Simulation summary

An ordered monolayer of the amine C4H11N (R-NH2 → RNH2*, R = butyl) on bare β-Mo2N(001) (3.69 molecules per nm², 2 per cell) was studied in BEEF-vdW on rev-vdW-DF2 geometries (remark: not checked against measurements; r2SCAN+rVV10's magnetism here may be an artefact), where its bare-substrate work function equals 4.06 eV.
H(i)-Si(N) in beta-trisilicon tetranitride (on N bonded to 3 Si at 1.74 Å on average, magnetization 1 μB per cell at charge -1 and 0 μB per cell at charge -2, not the lowest-energy form at charge -1) was studied in r²SCAN (remark: one charge is never the lowest (negative U); the pair isn't bound at some charges; such barriers missed their lab check, and real ones can be far lower), where its classical barrier for electron capture at charge state -1 (configuration-coordinate diagram) equals 0.10 eV, its Marcus barrier height for electron trapping at the defect with charge -1 equals 0.20 eV and its Eb (Marcus), hole capture, q = -2 equals 0.53 eV.
Within ωB97X-D3(BJ), an intermediate of the gas-phase ligand exchange YCp3 + AlH3 → YHCp2 + AlH2Cp (2S+1 = 1, both reactant-side and product-side bonds present) is found to have a scissile Y–C bond distance of 2.64 Å, a MBO of the Y–C bond that breaks in the reaction of 0.66, a scissile Al–H bond distance of 1.64 Å, a MBO of the Al–H bond that breaks in the reaction of 0.54, an Y-H internuclear distance for the bond formed in going from reactants to products of 2.10 Å and an Y-H MBO (bond formed on reaction) of 0.40.
Within scalar-relativistic ωB97M-V, a neutral La atom interacting with a neutral Re atom in vacuum (vs. Ecm, classical scattering on the repulsive part of V(r), lowest state found) (remark: not checked against measurements) is found to have a transport cross-section σtr at E = 100 eV of 5.39 Å², a transport cross-section σtr at E = 300 eV of 3.69 Å², a transport cross-section σtr at E = 1000 eV of 2.19 Å² and a transport cross-section σtr at E = 3000 eV of 1.24 Å².
Sb(i) diffusion in hexagonal AlTa2C [P63/mmc] was studied in PBEsol on r²SCAN geometries (remark: not checked against measurements), where its activation energy for migration within the (001) plane equals 1.20 eV, its upper bound on the migration barrier for three-dimensional diffusion equals 8.79 eV and its formation energy of the highest transition state for Sb migration, referenced to bulk Sb equals 4.12 eV.
Within rev-vdW-DF2, the band of the antisymmetric C-H stretch of CH3 bonded to Si (4 modes per cell) at the reacting site after the step O-H* + SiMe3(OEt) → O-SiMe2(OEt)* + CH4 on α-cristobalite SiO2(101) with 4.9 single silanols per nm² (1.6 nm² cell) (remark: such values missed their lab check in r2SCAN+rVV10; the product may have lower forms) is found to have a mean harmonic wavenumber weighted by IR intensity of 3019 1/cm.
SiHCl3 adsorbed on a CoSi2(111) slab, Si-terminated and precovered with 3.4 EtCp per nm² (1.49 nm² of surface per periodic cell) was studied in RPBE//rev-vdW-DF2 (remark: the same calculation in rev-vdW-DF2 missed its lab check on clean surfaces; the layer has a lower arrangement that the search missed), where its E_ads (negative if bound) equals 0.27 eV.
Within ωB97M-V/C-PCM//B3LYP-D4, the aqueous oxidation of the Si(OH)-Si back bond at a corner site of an H-capped Si10 cluster modelling silicon (111), by H2O2 with NH3 (multi-step oxidation pathway, 3 extra explicit waters, 1 mol L⁻¹ pre-associated etchant) (remark: this method missed its lab check) is found to have a G(reactant complex) − G(separated reactants) at 25 °C of 18.9 kJ mol⁻¹, a Gibbs free energy of the first transition state (Si-O bond formation) relative to the separated reactants at 25 °C of 51.2 kJ mol⁻¹, a Gibbs energy change from the separated reactants to the first intermediate (adduct) at 25 °C of 36.6 kJ mol⁻¹, a second-intermediate free energy referenced to the free reactants (bond broken, entering group bonded to the centre, 25 °C) of 62.4 kJ mol⁻¹ and a free energy of the product complex with respect to the isolated reactants at 25 °C of -479.5 kJ mol⁻¹.
An O atom (bonded to 1 In and 2 Ga; 3.80 Å from the defect) at interstitial H (charge -1; as H on metal; nearest metals In at 1.9 Å, In at 2.0 Å, Ga at 2.7 Å, In at 3.1 Å and Zn at 3.2 Å) in amorphous 2:3:1 indium-gallium-zinc oxide was studied in r²SCAN (remark: such values missed their lab check; a learned potential made the glass; usually not the lowest form at this charge; includes a lasting rearrangement of the glass), where its C_Q(¹⁷O) equals 5.10 MHz and its electric-field-gradient (EFG) asymmetry η equals 0.42.
Within HISS, an Al vacancy near the interface of SiO2 on the polar faces of Al0.25Ga0.75N (3.9 Å into the Al0.25Ga0.75N from interface 2, the N face, (000-1), of Al0.25Ga0.75N against SiO2, at a site bonded to 4 N, Fermi level at the VBM of Al0.25Ga0.75N, against fcc Al) (remark: one site in one model; not converged with the cell's size; a hybrid's energy for a metal is a doubtful reference; not checked against measurements) is found to have a formation energy, charge state -2 of 13.98 eV.
Within r²SCAN+rVV10, a free-standing (001) slab of polar orthorhombic (Pca21) Hf0.5Zr0.5O2 with 6 cation layers (polar axis c, Hf and Zr in alternate planes, 1×2 cell, with 2 × (OH⁻ added on the positive face and H⁺ added on the negative face), doped with 1 Ta for Hf and 1 N for O per 53 Å² cell, dopants in the middle layers) (remark: not checked against measurements) is found to have a min. Ta–N dist. of 2.16 Å and a mean Δ(bond vector) far from dopants of 0.02 Å.
Within r²SCAN+rVV10, the band of the rock of CH3 bonded to Ru and Si (mixed with the rock of CH3 bonded to Si; the highest in wavenumber of 3 such; one mode per cell) at the reacting site after the step SiHMe3 → SiMe3* + H* on bare Ru(0001) (1.0 nm² cell) (remark: the product may have lower forms) is found to have a portion of the band attributable to the stated motion of 42 %.
Within r²SCAN, an O atom (bonded to 3 Ga at 1.86 to 1.93 Å) in In-Ga-O in the amorphous phase (In:Ga at. ratio 1:5) (non-defective cell, melt-quench realization 6) (remark: such values missed their lab check; a learned potential made the glass) is found to have a C_Q(¹⁷O) of 5.63 MHz and an electric-field-gradient (EFG) asymmetry η of 0.31.
amorphous SiO2 (densified) containing one interstitial Ni atom (average of the lowest-energy sites of the cells) was studied in r²SCAN+rVV10 on r²SCAN geometries (remark: not checked against measurements; the glass is a bond-switching model), where its (+2/+1) CTL above the VBM equals 1.97 eV, its (+1/0) CTL above the VBM equals 3.67 eV and its acceptor ionization energy (0/−1) equals 4.75 eV.
Within r²SCAN, hexagonal cadmium(II) selenide [P63mc] (wurtzite, uniaxial tension along [2-1-10], all other stress components relaxed) is found to have an interatomic distance of the most elongated Cd-Se neighbor pair at 12.5% strain in tension of 2.735 Å, an interatomic distance of the most elongated Cd-Se neighbor pair at 15% strain in tension of 2.757 Å, an interatomic distance of the most elongated Cd-Se neighbor pair at 17.5% strain in tension of 2.779 Å, an interatomic distance of the most elongated Cd-Se neighbor pair at 20% strain in tension of 2.801 Å, an interatomic distance of the most elongated Cd-Se neighbor pair at 21.4% strain in tension of 2.812 Å and an interatomic distance of the most elongated Cd-Se neighbor pair at 22% strain in tension of 2.818 Å.
Within PBEsol ΔSCF on r²SCAN+rVV10 geometries, a C atom (in C3H9Si; bonded to 3 H and Si; C-Si 1.88 Å) of reacted SiMe3Cl (split into C3H9Si (on O) and Cl (on Ti)) on bare rutile TiO2(110) (coverage 0.87 per nm²) (remark: not checked against measurements; other products may be lower) is found to have a C 1s core-electron binding energy shift (ΔCEBE) from the C site with 3 H and one Si as bonded neighbours in an isolated SiMe3Cl molecule of -0.68 eV.
Within B3LYP-D4/C-PCM, the second transition state in the aqueous cleavage of the Si-Si bond of Si(SiH3)2F-SiH3 (a cluster model of silicon) by OH⁻ with N(CH3)4⁺ (3 further explicit waters, etchant at 1 mol/L, its parts already together, associative path; at this point: Si-Si breaks and H transfer) is found to have a Si–Si(leaving group) distance of 3.712 Å and an imaginary frequency magnitude of 52 1/cm.
Within DD-PBE0 on HSE06 geometries, V(N)-Mn(Ga) in alpha-gallium mononitride (charge +3, spin 2, about Cs symmetry, nucleus: Mn with 3 N at 1.88 to 1.91 Å, part of the defect and with the most spin) is found to have a spin density integrated over the atom's Voronoi cell of 3.835 electrons.
Si–C bond breaking by OH⁻ ions in aqueous solution for SiF3–CH2F, a cluster model of an unexposed or plasma-treated low-k dielectric film (3 additional explicit H₂O, etchant at 1 mol L⁻¹, associative reaction path) was studied in PBE0-D3(BJ)/SMD//B3LYP-D4 (remark: this method missed its lab check), where its Δ‡G at 25 °C (greatest increase from the reactants or any preceding local minimum) equals 133.4 kJ mol⁻¹ and its log10(k_Eyring/s⁻¹) per bond at 25 °C with 1 mol/L etchant equals -10.6.
polar Pca2₁ ZrO2 with cation-site fractions of 3.12% Ca and 3.12% W (σ = 0, one Zr30CaWO64 SQS supercell, coherent polarization reversal with polar/spacer layer exchange) was studied in HSE06 on r²SCAN+rVV10 geometries, where its calculated bandgap (at the transition state) equals 4.20 eV.
V(O)-Y(Hf) in zircon-type hafnium(IV) silicate (charge 0, spin 1/2, about Cs symmetry, nucleus: Si with 3 O at 1.61 to 1.62 Å, with the most spin) was studied in DD-PBE0 on HSE06 geometries (remark: this charge is never the stable one; the isotropic part lacks core polarization), where its Si-29 contact hyperfine constant equals -556 MHz and its b(²⁹Si) (A∥ = a + 2b) equals -44.1 MHz.
Within r²SCAN+rVV10, the reaction P-O + CH3OH → P-OCH3 + H-O of one molecule with one P-O bond in P2O5-SiO2 glass with an atomic ratio Si:P of 8:1 (model composition Si32P4O74) (one 1.59 Å P–O bond chosen for a low transition state, attacked P bonded to 4 O, leaving O bonded to 1 P and 1 Si at 136° to the bond, with the molecule alongside before reaction) (remark: the glass is a bond-switching model) is found to have an attacked-P Bader charge of 3.76 e, an atoms-in-molecules (AIM) net charge of the leaving oxygen of -1.60 e, a net Bader charge on the reacting molecule's O of -1.16 e and a QTAIM charge of the transferred H atom of 0.60 e.
Within ωB97X-D3(BJ), the vapor-phase oxidative addition (OA) step Co(CH2CHCH2)(CO)2 + CH3OH → CoH(CH2CHCH2)(CH3O)(CO)2 (remark: a species has a lower, rearranged form; the path may end in a higher isomer of the product) is found to have a Hirshfeld charge of the cobalt atom in the product of 0.07 e.
An ordered monolayer of the thiol C8H18S (R-SH → RS* + ½ H2, R = octyl) on pristine TiN(100) (grafting density 3.2 molecules/nm², 2 per simulation cell) was studied in rev-vdW-DF2, where its mean number of surface anchoring bonds equals 2 per molecule.
the first intermediate in the aqueous cleavage of the Si-H bond of Si(SiH3)F2-H (a cluster model of silicon) by acid hydrolysis with H3O⁺ (3 further explicit waters, etchant at 1 mol/L, associative path; at this point: adduct) was studied in B3LYP-D4/C-PCM, where its distance between the central Si and the leaving H equals 1.472 Å, its Si–O bond distance (new bond) equals 2.193 Å and its ∠(new ligand–central atom–leaving group) equals 80 deg.
The ligand transfer F* + AlCl2(CH3) → Cl* + AlFCl(CH3), which hands Cl to a top Al atom (originally bonded to 2 O and 2 F) on surface-fluorinated α-Al2O3(0001), 10.2 F nm⁻² (simulation cell with a 1.37 nm² cross-section parallel to the surface) was studied in r²SCAN+rVV10 (remark: the starting site has a lower form), where its Bader charge of the reacting F at the TS equals -0.93 e and its Bader charge of the reacting Cl at the TS equals -0.81 e.
Within LAK on r²SCAN geometries, an In atom (bonded to 5 O; 3.86 Å from the defect) at an O vacancy (charge 0; the missing O was bonded to 1 In and 2 Zn; nearest metals Zn at 1.7 Å, In at 1.8 Å, Zn at 2.4 Å, In at 3.5 Å and In at 3.5 Å) in amorphous In-Zn oxide (In:Zn = 2:1) (remark: such values missed their lab check, which had only other elements; a learned potential made the glass; includes a lasting rearrangement of the glass) is found to have a ¹¹⁵In quadrupolar coupling constant C_Q of 302 MHz.
O(i)-Mg(Si) in 4H-carborundum (4H polytype, charge -1, Cs symmetry, local vibrational mode: the 2nd highest of 2, mostly of atoms other than the defect's O) was studied in r²SCAN, where its ¹²C→¹³C isotope shift of the harmonic frequency for one C atom 1.36 Å from the defect's O equals -29.7 1/cm.
Within r²SCAN+rVV10, the reaction O-H* + O-SiH2(NEt2)* → (O)2SiH2* + HNEt2 (later ligand exchange; following O-H* + SiH2(NEt2)2 → O-SiH2(NEt2)* + HNEt2; the grafted Si is bonded to one O of the surface) on Si(100)-2×1 surface with one OH and one H per dimer and all OH groups aligned on one side of the row (calculated in a cell of 1.18 square nanometers) (remark: may be largely strain) is found to have a ZPE change from reactants to separated products of 0.02 eV.
gaseous RuH2(CO)2 (name: dicarbonyldihydridoruthenium) was studied in binary-encounter-Bethe (BEB) theory on G0W0 levels//ωB97X-D3(BJ) (remark: not checked against measurements), where its total ionization cross section at an incident electron energy of 70 eV equals 13.5 Å², its total ionization cross section at an incident electron energy of 100 eV equals 13.4 Å², its total ionization cross section at an incident electron energy of 200 eV equals 11.1 Å², its total ionization cross section at an incident electron energy of 500 eV equals 6.73 Å² and its total ionization cross section at an incident electron energy of 1000 eV equals 4.14 Å².
Within HSE06 on r²SCAN+rVV10 geometries, a free-standing (100) film of 6 cation layers cut from cubic (fluorite, Fm-3m) CeO2 (at -2% biaxial strain, bare) (remark: not checked against measurements) is found to have a surface energy σ (mean of both faces, relative to the equally strained crystal) of 1.53 J m-2, an energy relative to the bulk cubic (fluorite, Fm-3m) phase without strain of 472.3 meV per cation, an energy of the equally strained crystal that it was cut from relative to the bulk cubic (fluorite, Fm-3m) phase without strain of 20.7 meV per cation and a magnitude of the vacuum-level step across the film of 0.00 eV.
The Mn(Ta) defect in tetragonal Ta4N3 [I4/mmm] (NaCl-type lattice with ordered vacancies, most favourable of the nonequivalent sites) was studied in r²SCAN, where its Mn Bader charge equals 0.89 e, its atomic magnetic moment of manganese equals 3.73 μB, its relaxation volume equals -0.7 Å^3, its nearest Mn–N separation equals 2.22 Å and its nearest Mn–Ta separation equals 2.82 Å.